Simulation summary

## Mg4Pt5Sn6 in Cm, #8, neutral Pt vacancy (VPt) (site 1 of 5), 45 atoms/cell
HSE03 results
density of electronic states g(E) within roughly 0.4 eV on either side of the Fermi level: 0.341 states/eV per atom

## CaSc4Se5 in C2/m, #12
hybrid DFT (HSE06) results
density of electronic states g(E) within roughly 0.4 eV on either side of the Fermi level: 0.369 states/eV per atom

## Ba4MgIn in P4/mmm, #123, neutral Mg on the Ba site (MgBa) (13-fold site), 24 atoms/cell
WC results
density of electronic states g(E) within roughly 0.4 eV on either side of the Fermi level: 0.948 states/eV per atom

## Sn3Si3CGe5 in Cm, #8
DFT (r2SCAN) results
density of electronic states g(E) within roughly 0.4 eV on either side of the Fermi level: 0.039 states/eV per atom

## Rh2Co5 in R-3m, #166
DFT-PBEsol results
density of electronic states g(E) within roughly 0.4 eV on either side of the Fermi level: 1.303 states/eV per atom
spin polarisation near the Fermi level: -32.50 %
largest atomic spin magnetic moment: 1.793 μB

## Ca2PtAu in Amm2, Cu substituting for Pt, 1 in 6
DFT-PBEsol results
density of electronic states g(E) within roughly 0.4 eV on either side of the Fermi level: 0.389 states/eV per atom

## cubic antiperovskite PdCu3N, S-on-N substitution (SN), 1 out of 8
hybrid DFT (HSE06) results
density of electronic states g(E) within roughly 0.4 eV on either side of the Fermi level: 0.090 states/eV per atom

## ScPd2Cu in P4/mmm, #123, Ag-on-Cu substitution (AgCu), 1 out of 8
DFT-PBEsol results
density of electronic states g(E) within roughly 0.4 eV on either side of the Fermi level: 0.408 states/eV per atom

## Sr3Cu2Ge3 in Cmcm, #63, neutral Sr vacancy (VSr) (9-fold site), 32 atoms/cell
optPBE-vdW results
density of electronic states g(E) within roughly 0.4 eV on either side of the Fermi level: 0.508 states/eV per atom

## TaNbN in P-3m1, #164, W-on-Nb substitution (WNb), 1 out of 8
r²SCAN+SOC results
density of electronic states g(E) within roughly 0.4 eV on either side of the Fermi level: 0.439 states/eV per atom

## La2Ir5Ni5 in Pmmm, #47, Ag-on-Ir substitution (AgIr) (next to 4 Ir and 4 Ni), dopant: Ag, 20%
DFT (r2SCAN) results
density of electronic states g(E) within roughly 0.4 eV on either side of the Fermi level: 0.980 states/eV per atom

## TiPtTe4 in P-3m1, #164, Bi-on-Te substitution (BiTe) (next to 3 Ti), 1 out of 16
HSE06+D3(BJ) results
remark: doubtful
density of electronic states g(E) within roughly 0.4 eV on either side of the Fermi level: 0.237 states/eV per atom

## hexagonal Fe3Sn, In-on-Fe substitution (InFe), 1 out of 18
HISS results
remark: doubtful: the cells may be in different spin or electronic states, so their differences needn't come from the stated change
density of electronic states g(E) within roughly 0.4 eV on either side of the Fermi level: 0.228 states/eV per atom
spin polarisation near the Fermi level: -13.34 %
net spin magnetisation per cell: 49.62 μB
largest atomic spin magnetic moment: 3.211 μB

## Pt3GaO8 in R-3m, #166
r²SCAN+rVV10 results
density of electronic states g(E) within roughly 0.4 eV on either side of the Fermi level: 0.597 states/eV per atom

## Zr4AuSnC2 in P-6m2, #187, Pd-on-Au substitution (PdAu), 1 out of 4
r²SCAN+SOC results
density of electronic states g(E) within roughly 0.4 eV on either side of the Fermi level: 0.483 states/eV per atom

## Ni3Bi2Se2 in I2_13, #199, neutral Ni on the Se site (NiSe), 28 atoms/cell
DFT-PBEsol results
density of electronic states g(E) within roughly 0.4 eV on either side of the Fermi level: 0.526 states/eV per atom

## CdPtRh2O6 in Cmmm, #65, neutral Pt on the Rh site (PtRh), 30 atoms/cell
OFR2 results
density of electronic states g(E) within roughly 0.4 eV on either side of the Fermi level: 0.567 states/eV per atom

## Pt12AgZn3 in P4/mmm, #123
DFT (r2SCAN) results
density of electronic states g(E) within roughly 0.4 eV on either side of the Fermi level: 0.743 states/eV per atom

## FePd2Ni5 in Pbam, #55
DFT (r2SCAN) results
density of electronic states g(E) within roughly 0.4 eV on either side of the Fermi level: 0.880 states/eV per atom
spin polarisation near the Fermi level: -68.04 %
largest atomic spin magnetic moment: 3.228 μB

## La2Pt3InGa4 in C222, #21, Pb-on-Ga substitution (PbGa) (site 1 of 3), 1 out of 12
hybrid DFT (HSE06) results
density of electronic states g(E) within roughly 0.4 eV on either side of the Fermi level: 0.422 states/eV per atom

## Co3Ni2Ag3 in Cmmm, #65
N12 results
density of electronic states g(E) within roughly 0.4 eV on either side of the Fermi level: 1.336 states/eV per atom
spin polarisation near the Fermi level: -76.80 %
largest atomic spin magnetic moment: 1.715 μB

## U3Au3Sn4 in I-43d, #220, neutral Au on the Sn site (AuSn), 40 atoms/cell
DFT (LDA) results
remark: not the ground state
density of electronic states g(E) within roughly 0.4 eV on either side of the Fermi level: 2.318 states/eV per atom
spin polarisation near the Fermi level: 74.12 %
net spin magnetisation per cell: 20.93 μB
largest atomic spin magnetic moment: 1.694 μB

## HfPtAl in P-62c, #190, Pd-on-Pt substitution (PdPt) (9-fold site), 1 out of 12
OFR2 results
density of electronic states g(E) within roughly 0.4 eV on either side of the Fermi level: 0.392 states/eV per atom

## CdOsF6 in R-3, #148, neutral F vacancy (VF), 32 atoms/cell
DFT-PBEsol results
density of electronic states g(E) within roughly 0.4 eV on either side of the Fermi level: 0.455 states/eV per atom
spin polarisation near the Fermi level: -99.23 %
net spin magnetisation per cell: 9 μB

## L12 PdCu3 in Pm-3m, #221, Ge-on-Cu substitution (GeCu), 1 out of 24
DFT-PBEsol results
density of electronic states g(E) within roughly 0.4 eV on either side of the Fermi level: 0.311 states/eV per atom

## Ag2ZnGeTe4 in I-42m, #121, neutral Zn on the Ge site (ZnGe), 32 atoms/cell
hybrid DFT (HSE06) results
density of electronic states g(E) within roughly 0.4 eV on either side of the Fermi level: 0.291 states/eV per atom

## HfIrCu4 in F-43m, #216, neutral Cu on the Ir site (CuIr), 24 atoms/cell
DFT-PBEsol results
density of electronic states g(E) within roughly 0.4 eV on either side of the Fermi level: 0.541 states/eV per atom

## La2Ni4GeP3 in Cmm2, #35
GAM results
density of electronic states g(E) within roughly 0.4 eV on either side of the Fermi level: 0.567 states/eV per atom

## Co5Cu in Pm, #6
OFR2 results
density of electronic states g(E) within roughly 0.4 eV on either side of the Fermi level: 0.843 states/eV per atom
spin polarisation near the Fermi level: -63.08 %
largest atomic spin magnetic moment: 1.718 μB

## Y6Rh5Pd in Cmmm, #65
r²SCAN+D3(BJ) results
density of electronic states g(E) within roughly 0.4 eV on either side of the Fermi level: 0.467 states/eV per atom

## ZrIn2Al in I4/mmm, #139, Ga-on-Al substitution (GaAl), 1 out of 9
hybrid DFT (HSE06) results
density of electronic states g(E) within roughly 0.4 eV on either side of the Fermi level: 0.269 states/eV per atom

## Ca2Ru3CoB4 in P-4m2, #115
DFT-PBEsol results
density of electronic states g(E) within roughly 0.4 eV on either side of the Fermi level: 0.485 states/eV per atom